Formula; Symmetry; Case; Method; Remark; Result
cubic Mg3CdS4; P-43m, cubic; -; PBEsol; -; "shear modulus (Hill average) 18.03 GPa; Young's modulus (Hill average) 49.11 GPa; energy of mixing from CdS and MgS in the F-43m structure -0.762 meV/atom; Poisson's ratio (Hill average) 0.361; longitudinal speed of sound in a polycrystal 5.427 km/s; transverse speed of sound in a polycrystal 2.527 km/s"
tetragonal LaRhGa(100) slab; P4/nmm, tetragonal; 4.3 Å film; HSE06; doubtful: it includes the strain energy of another functional's geometry; surface energy 1.06 J/m2
Gd3CuO6; P-1; -; PBEsol; -; "transverse speed of sound in a polycrystal 2.661 km/s; elastic Debye temperature 376.4 K"
trigonal Pt5Se8Te2; P-3m1, trigonal; neutral selenium-on-platinum antisite (Se_Pt) (site 2 of 3), 45-atom cell; HSEsol; -; density of states within about 0.4 eV of the Fermi level 0.199 states/eV per atom
cubic ScMnFe4; F-43m, cubic; ruthenium-on-iron substitution (Ru_Fe), 1 in 16; r2SCAN+rVV10; -; "density of states within about 0.4 eV of the Fermi level 0.989 states/eV per atom; spin polarisation near the Fermi level -37.43 %; net spin moment of the cell 47.25 μB; largest spin moment on one atom 3.788 μB"
rhombohedral Ca4S3; R-3m, rhombohedral; -; PET-OMat-S (machine-learned potential); -; bulk modulus 41 GPa
Ru4SbAs3S4; P1; -; PET-OMAD-S (machine-learned potential); -; volume 16.5 Å³/atom
tetragonal SrRh2SiAs; I4mm, tetragonal; neutral silicon vacancy (V_Si), 25-atom cell, from the pure elements; HSE06; doubtful: it includes the strain energy of another functional's geometry; defect formation energy 2.12 eV